First-principles data

Within ωB97M-V//ωB97X-D3(BJ), the gas-phase ion-pair formation e⁻ + n-Si4H10 → SiH3SiH2SiH2SiH2⁺ (rearranged) + H⁻ + e⁻ (parent molecule: tetrasilane) (remark: not checked against measurements) is found to have a thermochemical threshold energy at 0 K of 9.35 eV. Within ωB97M-V//ωB97X-D3(BJ), the gas-phase dissociative ionization e⁻ + SiF(SH) → SiF + SH⁺ + 2 e⁻ (remark: not checked against measurements) is found to have a thermochemical threshold energy at 0 K of 14.19 eV. Within PBE0-D3(BJ)//ωB97X-D3(BJ), the electron-induced dipolar dissociation of gaseous Ge2H6 into H⁻ and GeH2(GeH3)⁺ (remark: not checked against measurements) is found to have a thermochemical threshold energy at 0 K of 10.23 eV. the gas-phase dissociative ionization e⁻ + TaI → Ta⁺ + I + 2 e⁻ was studied in CCSD(T)//ωB97X-D3(BJ) (remark: not checked against measurements; includes a large, rough spin-orbit shift; a ground state's spin is unsure; an atom's spin-orbit lowering may be too small), where its thermochemical threshold energy at 0 K equals 9.92 eV. the gas-phase dissociative electron attachment e⁻ + GeH3Ph → GeH3 + Ph⁻ was studied in ωB97M-V//ωB97X-D3(BJ) (remark: not checked against measurements), where its thermochemical threshold energy at 0 K equals 2.59 eV. the gas-phase dissociative ionization e⁻ + Hacnac → CH3NHC(CH2)CHC(O)CH3 + H⁺ + 2 e⁻ (parent molecule: 4-methylamino-3-penten-2-one) was studied in CCSD(T)//ωB97X-D3(BJ), where its thermochemical threshold energy at 0 K equals 17.48 eV. the gas-phase dissociative electron attachment e⁻ + Nb(NtBu)Cl3 → Nb(NtBu)Cl2 + Cl⁻ was studied in r2SCAN-D4//ωB97X-D3(BJ) (remark: not checked against measurements), where its thermochemical threshold energy at 0 K equals 1.10 eV. the gas-phase dissociative electron attachment e⁻ + NbO(NH2)2 → NbO(NH2) + NH2⁻ was studied in r2SCAN-D4//ωB97X-D3(BJ) (remark: not checked against measurements), where its thermochemical threshold energy at 0 K equals 3.87 eV. the electron-induced dipolar dissociation of gaseous TiF3(OH) into F⁻ and TiF2(OH)⁺ was studied in ωB97M-V//ωB97X-D3(BJ) (remark: not checked against measurements), where its thermochemical threshold energy at 0 K equals 10.97 eV. the dissociation of an isolated TaHF molecule into TaH and F⁻ upon capture of a free electron was studied in CCSD(T)//ωB97X-D3(BJ) (remark: not checked against measurements; includes a large, rough spin-orbit shift; a ground state's spin is unsure), where its thermochemical threshold energy at 0 K equals 2.95 eV. Within PBE0-D3(BJ)//ωB97X-D3(BJ), the gas-phase ion-pair formation e⁻ + ZnMe2 → ZnMe⁺ + CH3⁻ + e⁻ (remark: not checked against measurements) is found to have a thermochemical threshold energy at 0 K of 10.42 eV. Within ωB97M-V//ωB97X-D3(BJ), the electron-induced dipolar dissociation of gaseous NbI5 into I⁻ and NbI4⁺ (remark: not checked against measurements) is found to have a thermochemical threshold energy at 0 K of 5.52 eV. Within B2GP-PLYP-D3(BJ)//ωB97X-D3(BJ), the gas-phase dissociative electron attachment e⁻ + In(acac) → In⁻ + acac (acac: acetylacetonato) (remark: not checked against measurements; an atom's spin-orbit lowering may be too small) is found to have a thermochemical threshold energy at 0 K of 3.80 eV. Within ωB97M-V//ωB97X-D3(BJ), the gas-phase dissociative ionization e⁻ + BMe(NH3) → BMe + NH3⁺ + 2 e⁻ (remark: not checked against measurements) is found to have a thermochemical threshold energy at 0 K of 10.42 eV. Within PBE0-D3(BJ)//ωB97X-D3(BJ), the electron-induced dipolar dissociation of gaseous HfCl4(OH2) into Cl⁻ and HfCl3(OH2)⁺ (remark: not checked against measurements) is found to have a thermochemical threshold energy at 0 K of 7.64 eV. the gas-phase dissociative electron attachment e⁻ + Ir(acac)(cod) → Ir(cod)⁻ + acac (acac: acetylacetonato, cod: 1,5-cyclooctadiene) was studied in PBE0-D3(BJ)//ωB97X-D3(BJ) (remark: not checked against measurements), where its thermochemical threshold energy at 0 K equals 4.63 eV.